PET-OMAD-S (machine-learned potential) gives GaBAsSb (R3m, #160) an E_form of 0.07 eV per atom. DFT (PBE) gives fcc Ru a density of states within about 0.2 eV of the Fermi energy of 1.114 states/eV per atom, an average electron speed at the Fermi level of 6.648 10⁵ m/s, a Voigt–Reuss–Hill shear modulus of 182.6 GPa, a Hill-averaged Young's modulus of 457.5 GPa, a second-order elastic constant C11 of 469.1 GPa and a second-order elastic constant C12 of 227.3 GPa. Experiment gives Ru (P63/mmc) a shear modulus of 172.6 GPa and a Young's modulus of 411.88 GPa.